Compound; Space group; Method; Result
MgW4Ir5; P4/mmm; r2SCAN; "free-carrier plasma energy without interband screening 6.39 eV; lowest unscreened intraband plasma energy over electric-field directions 4.97 eV; opaque-surface solar absorptance α_sol 38 %; luminous transmittance T_lum for a 10 nm thin film 14 %; hyperbolic bandwidth 0.00 eV; mean imaginary dielectric constant ε₂ due to interband transitions at wavelengths of 800 to 2500 nm 29"
BaCu2Sn2; I4/mmm; r2SCAN; "free-carrier plasma energy without interband screening 5.13 eV; lowest unscreened intraband plasma energy over electric-field directions 4.94 eV; lowest bulk plasmon energy 12.14 eV; opaque-surface solar absorptance α_sol 46 %; luminous transmittance T_lum for a 10 nm thin film 29 %; hyperbolic bandwidth 0.00 eV"
BaAuSe3; P21/m; r²SCAN+rVV10; "free-carrier plasma energy without interband screening 3.05 eV; lowest unscreened intraband plasma energy over electric-field directions 0.19 eV; lowest bulk plasmon energy 2.26 eV; interband transition threshold 0.44 eV; width Δ(ħω) of the transparency band above the plasmon 0.00 eV; opaque-surface solar absorptance α_sol 63 %"
BaSrBiMgO6; F-43m; r2SCAN; "free-carrier plasma energy without interband screening 1.53 eV; lowest bulk plasmon energy 1.32 eV; width Δ(ħω) of the transparency band above the plasmon 1.94 eV; opaque-surface solar absorptance α_sol 80 %; luminous transmittance T_lum for a 10 nm thin film 97 %; mean imaginary dielectric constant ε₂ due to interband transitions at wavelengths of 800 to 2500 nm 2.6"
CaRuB; P-6m2; r2SCAN; "free-carrier plasma energy without interband screening 5.67 eV; lowest unscreened intraband plasma energy over electric-field directions 2.77 eV; lowest bulk plasmon energy 8.76 eV; interband transition threshold 0.90 eV; opaque-surface solar absorptance α_sol 47 %; luminous transmittance T_lum for a 10 nm thin film 23 %"
Ca2Rh4Sn3Sb; P-4m2; r2SCAN; "free-carrier plasma energy without interband screening 3.64 eV; lowest unscreened intraband plasma energy over electric-field directions 2.72 eV; lowest bulk plasmon energy 13.82 eV; −ε1/ε2 at 633 nm 0.68; opaque-surface solar absorptance α_sol 39 %; luminous transmittance T_lum for a 10 nm thin film 40 %"
CaSc4Pd5; P4/mmm; r2SCAN; "free-carrier plasma energy without interband screening 5.19 eV; lowest unscreened intraband plasma energy over electric-field directions 3.75 eV; lowest bulk plasmon energy 10.55 eV; −ε1/ε2 at 633 nm 1.0; opaque-surface solar absorptance α_sol 36 %; luminous transmittance T_lum for a 10 nm thin film 55 %"
Ti2CoB2; P4/mbm; r2SCAN; "free-carrier plasma energy without interband screening 2.99 eV; lowest bulk plasmon energy 21.22 eV; opaque-surface solar absorptance α_sol 48 %; luminous transmittance T_lum for a 10 nm thin film 20 %; hyperbolic bandwidth 0.00 eV; mean imaginary dielectric constant ε₂ due to interband transitions at wavelengths of 800 to 2500 nm 27"
KYCuS3; P21/m; r²SCAN+rVV10; "free-carrier plasma energy without interband screening 1.59 eV; lowest unscreened intraband plasma energy over electric-field directions 0.55 eV; lowest bulk plasmon energy 1.25 eV; width Δ(ħω) of the transparency band above the plasmon 0.59 eV; opaque-surface solar absorptance α_sol 81 %; luminous transmittance T_lum for a 10 nm thin film 83 %"
NiCu5Ga2; P4/mmm; r2SCAN; "free-carrier plasma energy without interband screening 7.68 eV; lowest unscreened intraband plasma energy over electric-field directions 7.05 eV; lowest bulk plasmon energy 16.31 eV; −ε1/ε2 at 633 nm 1.1; opaque-surface solar absorptance α_sol 26 %; luminous transmittance T_lum for a 10 nm thin film 35 %"
LaIrGa5; P4/mmm; r2SCAN; "free-carrier plasma energy without interband screening 4.92 eV; lowest unscreened intraband plasma energy over electric-field directions 4.00 eV; lowest bulk plasmon energy 13.79 eV; −ε1/ε2 at 633 nm 0.19; opaque-surface solar absorptance α_sol 40 %; luminous transmittance T_lum for a 10 nm thin film 25 %"
Mg2Au6Al; P42/mnm; r2SCAN; "free-carrier plasma energy without interband screening 5.70 eV; lowest unscreened intraband plasma energy over electric-field directions 5.28 eV; −ε1/ε2 at 633 nm 1.7; opaque-surface solar absorptance α_sol 20 %; luminous transmittance T_lum for a 10 nm thin film 28 %; hyperbolic bandwidth 0.00 eV"
Zr2ZnSi; Amm2; r2SCAN; "free-carrier plasma energy without interband screening 3.86 eV; lowest unscreened intraband plasma energy over electric-field directions 3.13 eV; lowest bulk plasmon energy 16.62 eV; opaque-surface solar absorptance α_sol 50 %; luminous transmittance T_lum for a 10 nm thin film 30 %; hyperbolic bandwidth 0.00 eV"
La5Al4Br4; I4/mcm; r²SCAN+rVV10; "free-carrier plasma energy without interband screening 1.73 eV; lowest unscreened intraband plasma energy over electric-field directions 1.49 eV; lowest bulk plasmon energy 11.21 eV; opaque-surface solar absorptance α_sol 53 %; luminous transmittance T_lum for a 10 nm thin film 33 %; hyperbolic bandwidth 0.00 eV"
BaAg2BiAs; P4/nmm; r²SCAN+rVV10; "free-carrier plasma energy without interband screening 4.39 eV; lowest unscreened intraband plasma energy over electric-field directions 1.11 eV; lowest bulk plasmon energy 11.51 eV; opaque-surface solar absorptance α_sol 50 %; luminous transmittance T_lum for a 10 nm thin film 34 %; hyperbolic bandwidth 0.73 eV"
Ca2Pd2Pt2As3; I-4m2; r2SCAN; "free-carrier plasma energy without interband screening 3.38 eV; lowest unscreened intraband plasma energy over electric-field directions 2.12 eV; lowest bulk plasmon energy 14.14 eV; −ε1/ε2 at 633 nm 0.02; opaque-surface solar absorptance α_sol 48 %; luminous transmittance T_lum for a 10 nm thin film 32 %"
Sc2PSe; R-3m; r2SCAN; "free-carrier plasma energy without interband screening 4.41 eV; lowest unscreened intraband plasma energy over electric-field directions 3.47 eV; lowest bulk plasmon energy 1.51 eV; width Δ(ħω) of the transparency band above the plasmon 0.00 eV; opaque-surface solar absorptance α_sol 59 %; luminous transmittance T_lum for a 10 nm thin film 54 %"
Ca3Mg2Pt3; P63/mcm; r2SCAN; "free-carrier plasma energy without interband screening 3.03 eV; lowest unscreened intraband plasma energy over electric-field directions 2.68 eV; lowest bulk plasmon energy 6.96 eV; −ε1/ε2 at 633 nm 0.64; opaque-surface solar absorptance α_sol 38 %; luminous transmittance T_lum for a 10 nm thin film 38 %"
TaNbInC; P-6m2; r2SCAN; "free-carrier plasma energy without interband screening 4.34 eV; lowest unscreened intraband plasma energy over electric-field directions 3.03 eV; lowest bulk plasmon energy 17.77 eV; opaque-surface solar absorptance α_sol 47 %; luminous transmittance T_lum for a 10 nm thin film 25 %; hyperbolic bandwidth 0.00 eV"
Zr8Pt3Ag; P4/mmm; r2SCAN; "free-carrier plasma energy without interband screening 4.10 eV; lowest unscreened intraband plasma energy over electric-field directions 2.95 eV; lowest bulk plasmon energy 13.17 eV; −ε1/ε2 at 633 nm 0.13; opaque-surface solar absorptance α_sol 38 %; luminous transmittance T_lum for a 10 nm thin film 18 %"
ScPtZn2; Fm-3m; r2SCAN; "free-carrier plasma energy without interband screening 5.36 eV; lowest bulk plasmon energy 15.02 eV; opaque-surface solar absorptance α_sol 46 %; luminous transmittance T_lum for a 10 nm thin film 27 %; mean imaginary dielectric constant ε₂ due to interband transitions at wavelengths of 800 to 2500 nm 10"
Mg3Ag4; I4/mmm; r2SCAN; "free-carrier plasma energy without interband screening 7.85 eV; lowest bulk plasmon energy 7.83 eV; −ε1/ε2 at 633 nm 3.0; opaque-surface solar absorptance α_sol 17 %; luminous transmittance T_lum for a 10 nm thin film 42 %; hyperbolic bandwidth 0.00 eV"
CaPtAl2; Cmcm; r2SCAN; "free-carrier plasma energy without interband screening 4.74 eV; lowest unscreened intraband plasma energy over electric-field directions 3.71 eV; lowest bulk plasmon energy 14.61 eV; −ε1/ε2 at 633 nm 0.40; opaque-surface solar absorptance α_sol 41 %; luminous transmittance T_lum for a 10 nm thin film 38 %"
PaRh3H; Pm-3m; r2SCAN; "free-carrier plasma energy without interband screening 4.71 eV; lowest bulk plasmon energy 11.42 eV; opaque-surface solar absorptance α_sol 50 %; luminous transmittance T_lum for a 10 nm thin film 29 %; mean imaginary dielectric constant ε₂ due to interband transitions at wavelengths of 800 to 2500 nm 20"